Computed values

Within a mean-field microkinetic model on optB88-vdW//rev-vdW-DF2 (worse than guessing on published processes), the CoSi<sub>2</sub> thermal ALD recipe (dose 1: Co(Me-amd)2, dose 2: SiH<sub>3</sub>N(CH<sub>3</sub>)<sub>2</sub>, substrate: Co/Si-terminated CoSi<sub>2</sub>(110)) (doses: 10 Pa for 2 s then 100 Pa for 10 s, with 5 s purges, Me-amd: N,N'-dimethylacetamidinate) (remark: this model missed its lab check; the model has no sink for the precursor's carbon, so any that stays limits growth; no growth of CoSi2, with solid C favoured; that may be false, as this functional puts deposition too far uphill; not yet steady) is found to have a net growth per cycle (GPC) of Co at 100 °C of 0.030 atoms/nm² and a net growth per cycle (GPC) of Si at 100 °C of 0.060 atoms/nm².